Computed values

Within r2SCAN meta-GGA, the (101) face of Zr6Pb2O (P4/mnc, tetragonal) is found to have a surface energy γ of 1.1 J m-2.

The (0001) face of ReOs (P-6m2, hexagonal) was studied in r2SCAN meta-GGA, where its surface energy γ equals 3.0 J m-2.

A manganese-for-indium substitution in AgHg2InS4 (Cm, monoclinic) was studied in r2SCAN+rVV10, against HSE06's band edges, where its acceptor level position above E_v equals 0.10 eV and its deepest defect transition level, from the nearer of the VBM and CBM equals 0.10 eV.

Within r2SCAN+rVV10, Ti5Sb3 (P6_3/mcm, hexagonal) is found to have an elongation of the crystal's equilibrium form of 1, an equilibrium crystal shape (ECS) flatness of 1.24, a weighted surface energy of the Wulff shape of 1.343 J m-2 and a formation energy of a 5-nanometer particle of -0.364 eV atom⁻¹.

Within r2SCAN meta-GGA, AgGe2SbTe4 (Pm, monoclinic) is found to have a net spin moment of 0.0 Bohr magnetons per atom.

The (0001) surface of Cu3As (P63/mmc) was studied in r2SCAN meta-GGA, where its WF equals 4.6 eV.

A neutral strontium vacancy in Sr3Si2As4 (C2/c, monoclinic) was studied in r2SCAN meta-GGA, where its vacancy-induced Δμ_tot equals 1.73 μ_B.

Sr2Nb5O9 (P4/mmm, tetragonal) was studied in r2SCAN+rVV10, where its K_0 equals 203 GPa.

The (100) face of ZnInGaO4 (C2/m, monoclinic) was studied in r2SCAN meta-GGA, where its surface energy γ equals 0.5 J m-2.

Within HSE06 hybrid DFT, BaPbBi4Nb4O18 (Amm2, orthorhombic) is found to have a net spin moment of 0.0 Bohr magnetons per atom.

The (110) face of Gd2AgIn3 (Pmm2, orthorhombic) was studied in r2SCAN meta-GGA, where its WF equals 3.6 eV.

Within r2SCAN meta-GGA, Hf8C3N5 (I4/mmm, tetragonal) is found to have a modulus of rigidity of 196 GPa and a tensile modulus of 474 GPa.